## MnWFeB2 in Cmmm, orthorhombic
DFT (r2SCAN) results
density of states within about 0.4 eV of the Fermi level: 0.508 states/eV per atom
spin polarisation near the Fermi level: 25.12 %
largest spin moment on one atom: 2.344 μB

## CuMn2Se4 in I41/amd, tetragonal, substitutional cobalt impurity at the manganese site, 1/8 substitution
DFT-PBEsol results
density of states within about 0.4 eV of the Fermi level: 0.599 states/eV per atom
spin polarisation near the Fermi level: -33.25 %
net spin moment of the cell: 17.78 μB
largest spin moment on one atom: 2.593 μB

## La6Sn3O2 in I4/mmm
SevenNet-0 (machine-learned potential) results
volume: 29.3 Å³ per atom

## NbMoAl2 in P4mm, tetragonal
DFT-PBEsol results
transverse speed of sound in a polycrystal: 3.279 km/s
elastic Debye temperature: 433.4 K